Calculated properties

trigonal TiMn$_2$Li$_2$Se$_6$ (space group P$\bar{3}$1m, No. 162) by r²SCAN => calculated density 4.824 g/cc, average nearest-neighbor distance 2.594 angstrom, a-axis length 6.357 angstrom, cell length c 6.348 angstrom, mean interatomic distance between lithium and its 6 nearest neighbouring atoms 2.730 angstrom
tetragonal Pt$_{12}$WMo$_2$ (space group I4/m, No. 87) by r²SCAN => calculated density 19.73 g/cc, average nearest-neighbor distance 2.744 angstrom, a-axis length 6.244 angstrom, cell length c 11.73 angstrom, mean interatomic distance between molybdenum and its 12 nearest neighbouring atoms 2.772 angstrom, mean interatomic distance between tungsten and its 12 nearest neighbouring atoms 2.768 angstrom
Cd2Mg3HgZn2S8 (space group C2) by r²SCAN => calculated density 4.024 g/cc, average nearest-neighbor distance 2.401 angstrom, a-axis length 8.036 angstrom, cell parameter along the b axis 11.32 angstrom, cell length c 8.037 angstrom, β (conventional cell) 90.02 deg
hexagonal Al$_6$Cu$_3$LiNi$_2$Y$_6$ (space group P$\bar{6}$, No. 174) by GGA-PBEsol => calculated density 5.021 g/cc, average nearest-neighbor distance 2.693 angstrom, a-axis length 6.932 angstrom, cell length c 8.027 angstrom, mean interatomic distance between copper and its 9 nearest neighbouring atoms 2.833 angstrom, mean interatomic distance between lithium and its 9 nearest neighbouring atoms 2.901 angstrom
TiFe2Zn20 (space group Fd-3m) by r²SCAN => calculated density 7.656 g/cc, average nearest-neighbor distance 2.538 angstrom, a-axis length 13.65 angstrom, mean interatomic distance between titanium and its 16 nearest neighbouring atoms 2.985 angstrom
Nb2VCr21 (space group C2/m) by r²SCAN => calculated density 7.693 g/cc, average nearest-neighbor distance 2.457 angstrom, a-axis length 12.89 angstrom, cell parameter along the b axis 5.756 angstrom, cell length c 8.154 angstrom, β (conventional cell) 108.6 deg
Cu4AlGa3O8 (space group C2/m) by r²SCAN => calculated density 5.994 g/cc, average nearest-neighbor distance 1.885 angstrom, a-axis length 23.42 angstrom, cell parameter along the b axis 2.939 angstrom, cell length c 5.099 angstrom, β (conventional cell) 102.5 deg
Al5PSb2As2 (space group Cm) by GGA-PBEsol => calculated density 3.754 g/cc, average nearest-neighbor distance 2.472 angstrom, a-axis length 21.41 angstrom, cell parameter along the b axis 4.123 angstrom, cell length c 5.822 angstrom, β (conventional cell) 105.8 deg
orthorhombic AuCuRb$_2$IBr$_5$ (space group Fmm2, No. 42) by HSE => calculated density 4.566 g/cc, average nearest-neighbor distance 2.721 angstrom, a-axis length 10.97 angstrom, cell parameter along the b axis 11.44 angstrom, cell length c 11.11 angstrom, ⟨d$_{NN}$⟩ for I 2.627 angstrom
orthorhombic Y$_2$O$_2$Cl$_5$ (space group Cmmm, No. 65) by GGA-PBEsol => calculated density 2.827 g/cc, average nearest-neighbor distance 2.434 angstrom, a-axis length 8.264 angstrom, cell parameter along the b axis 13.52 angstrom, cell length c 4.071 angstrom, mean interatomic distance between yttrium and its 2 nearest neighbouring atoms 2.118 angstrom
triclinic SrBa$_7$Ge$_4$As$_8$ (space group P1, No. 1) by r²SCAN => calculated density 5.139 g/cc, average nearest-neighbor distance 2.748 angstrom, a-axis length 7.679 angstrom, cell parameter along the b axis 8.735 angstrom, cell length c 9.721 angstrom, mean interatomic distance between barium and its 7 nearest neighbouring atoms 3.423 angstrom
monoclinic MoW$_2$ZrSe$_7$S (space group Pm, No. 6) by r2SCAN+D3(BJ) => calculated density 7.435 g/cc, average nearest-neighbor distance 2.521 angstrom, a-axis length 5.870 angstrom, cell parameter along the b axis 3.361 angstrom, cell length c 12.90 angstrom, β (conventional cell) 90.24 deg
orthorhombic Pt$_8$Ba$_4$AsP$_3$ (space group C222, No. 21) by r²SCAN => calculated density 8.908 g/cc, average nearest-neighbor distance 2.588 angstrom, a-axis length 7.423 angstrom, cell parameter along the b axis 15.42 angstrom, cell length c 7.417 angstrom, mean interatomic distance between phosphorus and its 4 nearest neighbouring atoms 2.300 angstrom
monoclinic Co$_4$Pd$_4$Fe (space group C2/m, No. 12) by GGA-PBEsol => calculated density 10.50 g/cc, average nearest-neighbor distance 2.512 angstrom, a-axis length 8.211 angstrom, cell parameter along the b axis 3.719 angstrom, cell length c 7.798 angstrom, β (conventional cell) 107.6 deg
orthorhombic Zn$_3$LiIr$_2$Mg$_2$ (space group C222, No. 21) by r²SCAN => calculated density 9.234 g/cc, average nearest-neighbor distance 2.680 angstrom, a-axis length 5.473 angstrom, cell parameter along the b axis 7.645 angstrom, cell length c 5.468 angstrom, mean interatomic distance between zinc and its 12 nearest neighbouring atoms 2.725 angstrom
orthorhombic Al$_6$Cr$_5$ (space group Immm, No. 71) by GGA-PBEsol (remark: not the ground state) => calculated density 4.426 g/cc, average nearest-neighbor distance 2.566 angstrom, a-axis length 4.219 angstrom, cell parameter along the b axis 5.947 angstrom, cell length c 12.62 angstrom, mean interatomic distance between chromium and its 8 nearest neighbouring atoms 2.591 angstrom
orthorhombic Ni$_4$PtPdB$_2$ (space group Amm2, No. 38) by r²SCAN => calculated density 11.20 g/cc, average nearest-neighbor distance 2.088 angstrom, a-axis length 6.772 angstrom, cell parameter along the b axis 2.950 angstrom, cell length c 8.277 angstrom, mean interatomic distance between platinum and its 15 nearest neighbouring atoms 2.627 angstrom
orthorhombic Cu$_2$PtY$_3$Cd$_2$Mg (space group Amm2, No. 38) by r²SCAN => calculated density 7.246 g/cc, average nearest-neighbor distance 2.813 angstrom, a-axis length 4.077 angstrom, cell parameter along the b axis 12.86 angstrom, cell length c 7.323 angstrom, mean interatomic distance between magnesium and its 12 nearest neighbouring atoms 3.111 angstrom
VSnSe4 (space group P-1) by r2SCAN+D3(BJ) => calculated density 5.785 g/cc, average nearest-neighbor distance 2.565 angstrom, mean interatomic distance between vanadium and its 6 nearest neighbouring atoms 2.544 angstrom
tetragonal Au$_2$Ta$_3$ (space group I4/mmm, No. 139) by r²SCAN => calculated density 17.73 g/cc, average nearest-neighbor distance 2.828 angstrom, mean interatomic distance between gold and its 14 nearest neighbouring atoms 3.024 angstrom
triclinic Nb$_3$Ta$_3$B$_8$ (space group P$\bar{1}$, No. 2) by r²SCAN => calculated density 10.38 g/cc, average nearest-neighbor distance 2.067 angstrom, a-axis length 4.551 angstrom, cell parameter along the b axis 4.551 angstrom, cell length c 7.383 angstrom, mean interatomic distance between tantalum and its 7 nearest neighbouring atoms 2.420 angstrom
monoclinic Au$_6$Rb$_4$Cs$_2$SbAs$_3$ (space group Pm, No. 6) by GGA-PBEsol => calculated density 7.213 g/cc, average nearest-neighbor distance 2.933 angstrom, a-axis length 7.909 angstrom, cell parameter along the b axis 6.372 angstrom, cell length c 10.16 angstrom, β (conventional cell) 106.2 deg
triclinic HfBi$_2$SrS$_4$O$_2$ (space group P1, No. 1) by r²SCAN => calculated density 5.859 g/cc, average nearest-neighbor distance 2.319 angstrom, a-axis length 6.601 angstrom, cell parameter along the b axis 6.718 angstrom, cell length c 7.055 angstrom, ⟨d$_{NN}$⟩ for O 1.961 angstrom
orthorhombic MgCa$_3$SO$_3$ (space group Amm2, No. 38) by r²SCAN => calculated density 3.108 g/cc, average nearest-neighbor distance 2.360 angstrom, a-axis length 3.409 angstrom, cell parameter along the b axis 10.20 angstrom, cell length c 6.900 angstrom, mean interatomic distance between oxygen and its 6 nearest neighbouring atoms 2.434 angstrom